DFT results

LDA predicts that the (0 1 0) surface of CaSn [No. 63] (5.7 Å film) (remark: doubtful: it includes the strain energy of another functional's geometry) has a surface energy of 0.52 J/m².
PBE predicts that the (0 1 0) surface of BaNCSCl [No. 11] (11.4 Å film) (remark: doubtful: it includes the strain energy of another functional's geometry) has a surface energy of 0.24 J/m².
PBEsol predicts that the (10-10) surface of C14 ScMn2 [P63/mmc] (12.6 Å film) (remark: doubtful) has a surface energy of 2.21 J/m².
PET-OMAD-S (machine-learned potential) gives the (100) surface of MgTaNbO6 [P-421m] (9.5 Å film) a surface energy of 1.09 J/m².
PBE+D3(BJ) gives the (1 1 0) surface of Li [No. 229] (14.6 Å film) a surface energy of 0.69 J/m².
PBEsol predicts that the (1 0 0) surface of ordered Hf₀.₅Zr₀.₅O₂ [No. 12] (11.8 Å film) (remark: doubtful: it includes the strain energy of another functional's geometry) has a surface energy of 1.18 J/m².
SCAN gives the (1 0 0) surface of Ge₂Si₅C [No. 82] (13.2 Å film) (remark: doubtful: it includes the strain energy of another functional's geometry) a surface energy of 1.63 J/m².
PET-MAD-S 1.6+D3(BJ) (machine-learned potential) predicts that the (1 0 0) surface of ordered InTe₀.₅S₀.₅ [No. 31] (6.3 Å film) has a surface energy of 0.67 J/m².
PBEsol gives the (0 1 0) surface of orthorhombic FeB₄ (5.3 Å film) a surface energy of 4.09 J/m².
LDA (VWN) gives the (0 0 1) surface of rock-salt YS (11.1 Å film) (remark: doubtful: it includes the strain energy of another functional's geometry) a surface energy of 0.89 J/m².
PBEsol predicts that the (11-20) surface of Nb2BP [P63/mmc] (8.4 Å film) (remark: doubtful: it includes the strain energy of another functional's geometry) has a surface energy of 3.09 J/m².
PBEsol gives the (0 1 0) surface of ordered W₀.₆Mo₀.₄ [No. 69] (6.7 Å film) a surface energy of 3.49 J/m².